Computed values

## sinoite (disilicon dinitride oxide), nitrogen-site carbon, in its lowest form at each charge
HSE06 results
remark: not checked against measurements
ΔE<sub>f</sub> (q = +1, E<sub>F</sub> = E<sub>VBM</sub>) at a hydrostatic volume change ΔV/V<sub>0</sub> = -1.5%: 28 meV
ΔE<sub>f</sub> (q = +1, E<sub>F</sub> = E<sub>VBM</sub>) at a hydrostatic volume change ΔV/V<sub>0</sub> = +1.5%: -44 meV
strain-induced shift in formation energy under -2% in-plane biaxial strain on (001), q = +1, E<sub>F</sub> = E<sub>VBM</sub>: -73 meV
strain-induced shift in formation energy under +2% in-plane biaxial strain on (001), q = +1, E<sub>F</sub> = E<sub>VBM</sub>: -60 meV
ΔE^f (q = +1, E<sub>F</sub> = E<sub>v</sub>, σ ∥ [100], ε = -1%): -20 meV
ΔE^f (q = +1, E<sub>F</sub> = E<sub>v</sub>, σ ∥ [100], ε = +1%): 7 meV

## non-crystalline Ga<sub>2</sub>O<sub>3</sub>, O atom (bonded to 4 Ga; to 3 Ga without the defect; 3.86 Å from the defect) at an O vacancy (charge +2; the missing O was bonded to 3 Ga; nearest metals Ga at 1.7 Å, Ga at 2.0 Å, Ga at 2.0 Å, Ga at 3.0 Å and Ga at 3.5 Å)
r2SCAN results
remark: not checked against measurements; a learned potential made the glass; includes a lasting rearrangement of the glass; without the cell's charged background, about 0.2 eV higher per unit of positive charge; with the core hole its sign may differ
initial-state O 1s core-level binding energy shift relative to the O average in the defect-free film: 0.03 eV
initial-state O 1s core-level binding energy shift relative to the same atom in the defect-free structure: 0.20 eV

## first intermediate in the aqueous cleavage of the Ga-O bond of Ga(OH)2(H2O)-OGa(OH)2(H2O) (a cluster model of Ga2O3) by two HF, 3 further explicit waters, etchant at 1 mol/L, its parts already together, a path on which the metal first binds the new group; at this point: with the bond whole and a new group other than water on the metal
ωB97M-V/SMD//B3LYP-D4 results
Wiberg bond order between the central Ga and the leaving O: 0.52
IAO atomic charge at the Ga centre: 1.43 e
intrinsic atomic orbital (IAO) charge of the departing oxygen: -0.84 e
WBI of the newly formed Ga–F bond: 0.58

## ZnInGaO4 (space group R3m), vacancy on In's site, ordered model, charge -3
PBEsol results
remark: its small supercell probably lowers the symmetry; a lower structure may have been missed; this charge state may not be the stable one
shortest vacancy–O distance: 2.41 Å
radial distance r from the vacancy to the 2nd to 4th nearest of its neighbouring O atoms: 2.43 Å
vacancy–O distance (5th–6th nearest O atoms): 2.46 Å

## gas-phase dissociative ionization e⁻ + CuCp(NMe3) → CuCp + NMe3⁺ + 2 e⁻
PBE0-D3(BJ)//ωB97X-D3(BJ) results
remark: not checked against measurements
thermochemical reaction threshold ΔE(0 K): 9.10 eV

## MoI<sub>4</sub>(a) → MoI<sub>3</sub>(a) + I(a) on the Si-terminated (112) face of the tetragonal polymorph of MoSi<sub>2</sub>
harmonic transition-state theory on rev-vdW-DF2 results
remark: this method missed its lab check on barriers; it probably has a faster way to split; no saddle, as the path falls straight to the products; further bonds break past the saddle
base-10 logarithm of the forward reaction rate constant in s⁻¹ at 200 °C: 12.3
base-10 logarithm of the forward reaction rate constant in s⁻¹ at 300 °C: 12.3
base-10 logarithm of the forward reaction rate constant in s⁻¹ at 400 °C: 12.3
300 °C reverse rate constant per site at unit coverages, log10(k/s⁻¹): -4.4
log₁₀ of the surface reaction probability per collision from the gas phase at 300 °C: 0.0

## gaseous Ph, name: phenyl radical
ωB97X-D3(BJ) results
Hirshfeld charge of the C atom with no attached H: -0.03 e
minimum Hirshfeld group charge q(CH): 0.00 e
most positive Hirshfeld fragment charge of any CH unit: 0.01 e
Hirshfeld atomic spin population of the C with no bonded H neighbors: 0.78
lowest Hirshfeld spin population among the CH groups: -0.02
highest CH group spin population (Hirshfeld): 0.07

## monoclinic (P21/c) Hf0.5Zr0.5O2 with Be on 9.38% of the cation sites and compensating vacancies on 4.69% of the O sites, stress-free, one quasi-random Zr15Hf14Be3O61 cell
r2SCAN results
mean static dielectric constant at fixed strain: 17.4
minimum principal static dielectric constant (clamped, constant strain): 15.4
intermediate principal value of the clamped static dielectric tensor: 17.9
ε<sub>max</sub>^S (static, largest principal value): 18.9